{"formula": "BaCo2C2", "sg": "I4/mmm", "xc": "LAK", "density of states within about 0.2 eV of the Fermi energy [states/eV per atom]": 0.279}
{"formula": "BaNiSn3", "sg": "I4mm", "case": "fixed SrNiSn3 cell", "xc": "GGA-PBEsol", "density of states within about 0.2 eV of the Fermi energy [states/eV per atom]": 0.343, "directionally averaged bare plasma frequency [eV]": 4.206, "ab-plane unscreened plasma frequency [eV]": 4.468, "c-axis Drude plasma frequency [eV]": 3.624, "direction-averaged ρλ [10⁻¹⁶ Ω m²]": 18.92, "resistivity–mean free path product in the basal plane [10⁻¹⁶ Ω m²]": 16.99}
{"formula": "HfTiSn", "sg": "I4mm", "xc": "DFT-LDA", "density of states within about 0.2 eV of the Fermi energy [states/eV per atom]": 0.787, "avg. Fermi velocity vF [10⁵ m/s]": 2.318}
{"formula": "Ni2B", "sg": "I4/mcm", "case": "at a pressure of 4.5 GPa", "xc": "DFT-LDA", "density of states within about 0.2 eV of the Fermi energy [states/eV per atom]": 0.598}
{"formula": "Cr3C", "sg": "Immm", "xc": "HSEsol", "density of states within about 0.2 eV of the Fermi energy [states/eV per atom]": 0.577, "avg. Fermi velocity vF [10⁵ m/s]": 4.508}
{"formula": "ScRhIr2", "sg": "P4/mmm", "xc": "MS-B86bl", "density of states within about 0.2 eV of the Fermi energy [states/eV per atom]": 0.969, "avg. Fermi velocity vF [10⁵ m/s]": 4.110}
{"formula": "gamma-CuTi-type AgTi", "xc": "mBEEF", "density of states within about 0.2 eV of the Fermi energy [states/eV per atom]": 0.493}
{"formula": "SrLaAg2Ge2", "sg": "P-3m1", "xc": "vdW-DF-cx", "remark": "doubtful: it relaxed to a cell whose proportions differ from the given one's by over 8%", "density of states within about 0.2 eV of the Fermi energy [states/eV per atom]": 0.606}
{"formula": "La3AlO", "sg": "Pm-3m", "case": "under +2.25% shear between [110] and [001]", "xc": "LAK", "density of states within about 0.2 eV of the Fermi energy [states/eV per atom]": 0.586, "elastic strain energy [meV per atom]": 1.546, "shear stress τ [GPa]": 0.837}
{"formula": "ZrGeSb", "sg": "P4/nmm", "case": "uniaxial strain ε = +1% along [001]", "xc": "r2SCAN+SOC", "density of states within about 0.2 eV of the Fermi energy [states/eV per atom]": 0.331, "elastic strain energy [meV per atom]": 1.235, "uniaxial stress σ (positive in tension) [GPa]": 1.847}
{"formula": "SrAuZn", "sg": "Imma", "xc": "HSE06 hybrid DFT", "density of states within about 0.2 eV of the Fermi energy [states/eV per atom]": 0.496}
{"formula": "Ta2CSn", "sg": "R-3m", "xc": "vdW-DF2", "density of states within about 0.2 eV of the Fermi energy [states/eV per atom]": 0.633, "avg. Fermi velocity vF [10⁵ m/s]": 4.836}
{"formula": "W2CuPt", "sg": "P4/mmm", "xc": "r2SCAN meta-GGA", "remark": "doubtful", "density of states within about 0.2 eV of the Fermi energy [states/eV per atom]": 0.770, "avg. Fermi velocity vF [10⁵ m/s]": 3.863}
{"formula": "YRuSi", "sg": "P4/nmm", "case": "fixed YNiSi cell", "xc": "r2SCAN+rVV10", "density of states within about 0.2 eV of the Fermi energy [states/eV per atom]": 0.664}
{"formula": "HfTiNi2Ge4", "sg": "P4mm", "case": "at a pressure of 10 GPa", "xc": "SCAN", "density of states within about 0.2 eV of the Fermi energy [states/eV per atom]": 0.621}
{"formula": "GaBNP", "sg": "P3m1", "xc": "MS2", "density of states within about 0.2 eV of the Fermi energy [states/eV per atom]": 0.113}
{"formula": "1T-PdTe2", "case": "uniaxial strain ε = -1% along [11-20]", "xc": "rSCAN", "density of states within about 0.2 eV of the Fermi energy [states/eV per atom]": 0.461, "avg. Fermi velocity vF [10⁵ m/s]": 6.521}
{"formula": "TaW2ReP4", "sg": "C2", "xc": "GGA-PBEsol", "density of states within about 0.2 eV of the Fermi energy [states/eV per atom]": 0.411, "modulus of rigidity (Hill average) [GPa]": 138.6, "E_VRH [GPa]": 350.9, "ν_VRH": 0.266, "isotropic aggregate VP [km/s]": 5.926, "isotropic aggregate VS [km/s]": 3.345}
{"formula": "PdCu", "sg": "C2/m", "xc": "r2SCAN meta-GGA", "density of states within about 0.2 eV of the Fermi energy [states/eV per atom]": 0.455, "avg. Fermi velocity vF [10⁵ m/s]": 4.944}
{"formula": "In2GaBSb2P2", "sg": "Pmm2", "xc": "AM05", "density of states within about 0.2 eV of the Fermi energy [states/eV per atom]": 0.140}
{"formula": "MgNbCo2", "sg": "P4/mmm", "case": "fixed MgNbPt2 cell", "xc": "GGA-PBEsol", "density of states within about 0.2 eV of the Fermi energy [states/eV per atom]": 1.001}
{"formula": "Nb4Pt", "sg": "Fmmm", "xc": "GGA-PBEsol", "density of states within about 0.2 eV of the Fermi energy [states/eV per atom]": 1.023, "modulus of rigidity (Hill average) [GPa]": 58.99, "E_VRH [GPa]": 161.3, "ν_VRH": 0.368, "isotropic aggregate VP [km/s]": 5.038, "isotropic aggregate VS [km/s]": 2.305}
{"formula": "RuIr3", "sg": "I4/mmm", "xc": "GGA-PBEsol", "density of states within about 0.2 eV of the Fermi energy [states/eV per atom]": 0.896, "avg. Fermi velocity vF [10⁵ m/s]": 6.486, "directionally averaged bare plasma frequency [eV]": 10.05, "ab-plane unscreened plasma frequency [eV]": 10.10, "c-axis Drude plasma frequency [eV]": 9.931, "direction-averaged ρλ [10⁻¹⁶ Ω m²]": 3.929}
{"formula": "CaAuCu4", "sg": "F-43m", "xc": "GGA-PBEsol", "density of states within about 0.2 eV of the Fermi energy [states/eV per atom]": 0.497, "modulus of rigidity (Hill average) [GPa]": 37.23, "E_VRH [GPa]": 100.8, "elastic tensor component C11 [GPa]": 159.7, "elastic tensor component C12 [GPa]": 92.13, "elastic tensor component C44 [GPa]": 39.71}
{"formula": "LaIr2P2", "sg": "I4/mmm", "case": "at a pressure of 6 GPa", "xc": "HSE06 hybrid DFT", "density of states within about 0.2 eV of the Fermi energy [states/eV per atom]": 0.421}
{"formula": "Ta2WMo2", "sg": "I4mm", "xc": "WC", "density of states within about 0.2 eV of the Fermi energy [states/eV per atom]": 0.514}
{"formula": "BaCaAg2Zn2", "sg": "P-3m1", "xc": "r2SCAN+SOC", "density of states within about 0.2 eV of the Fermi energy [states/eV per atom]": 0.601}
{"formula": "MnCo4Ga3", "sg": "R-3m", "case": "-2.4% biaxial strain in the (0001) plane", "xc": "HISS", "density of states within about 0.2 eV of the Fermi energy [states/eV per atom]": 0.317, "spin polarisation of the electronic states near the Fermi level [%]": -43.21, "max. atomic spin moment ms [μB]": 4.118}
{"formula": "PdNiGeSi", "sg": "Pmn21", "xc": "MS-PBEl", "remark": "doubtful", "density of states within about 0.2 eV of the Fermi energy [states/eV per atom]": 0.258}
{"formula": "BaSrCu4", "sg": "Immm", "xc": "HISS", "density of states within about 0.2 eV of the Fermi energy [states/eV per atom]": 0.323}
{"formula": "InGa2AsSb2", "sg": "P3m1", "case": "(10-10)-plane biaxial strain: -3%", "xc": "r2SCAN meta-GGA", "density of states within about 0.2 eV of the Fermi energy [states/eV per atom]": 0.042, "elastic strain energy [meV per atom]": 17.85, "average in-plane stress (σxx + σyy)/2 (tensile > 0) [GPa]": -3.425}
{"formula": "CuO", "sg": "P42/mmc", "case": "+2.4% uniaxial strain along [001]", "xc": "GGA-PBEsol", "density of states within about 0.2 eV of the Fermi energy [states/eV per atom]": 0.561, "avg. Fermi velocity vF [10⁵ m/s]": 2.990, "directionally averaged bare plasma frequency [eV]": 3.672, "ab-plane unscreened plasma frequency [eV]": 3.043, "c-axis Drude plasma frequency [eV]": 4.684, "direction-averaged ρλ [10⁻¹⁶ Ω m²]": 11.83}